First-principles data

crystal	symmetry	case	theory	remark	E_a of the net-transport (non-tracer) diffusivity of Al along b at 300 °C [eV]	base-10 logarithm of the net-transport diffusion coefficient of aluminum along [010], as distinct from its tracer value, in cm²/s at 100 °C	base-10 logarithm of the net-transport diffusion coefficient of aluminum along [010], as distinct from its tracer value, in cm²/s at 300 °C	base-10 logarithm of the net-transport diffusion coefficient of aluminum along [010], as distinct from its tracer value, in cm²/s at 400 °C
Al6Re	Cmcm	0.2 at.% excess Re	RPBE + transition-state theory with r2SCAN vibrations	the same calculation in r2SCAN missed its lab check on diffusion in compounds; a lower path may exist	1.36	-20.9	-14.5	-12.8